Calculated properties

transition-state theory on optB88-vdW//r2SCAN+rVV10 (no better than guessing on published processes) gives the initial uptake of trimethylindium after the inhibitor aniline (100 Pa; a full layer wherever it stays) on pair of bare Mo(110) and, as its reference, amorphous SiO2 with 4.1 OH/nm² (precursor partial pressure 10 Pa) (remark: r2SCAN+rVV10 missed its lab check on sticking probabilities; first steps on ideal surfaces, not a film's selectivity; one patch of a glass that a learned potential made; the slab has a lower form; this approach missed its lab check on selectivity) a log10 of the relative uptake rate on Mo(110) versus SiO2 at 150 °C of -13.1, a log10 of the relative uptake rate on Mo(110) versus SiO2 at 250 °C of -11.7 and a log10 of the relative uptake rate on Mo(110) versus SiO2 at 350 °C of -10.5.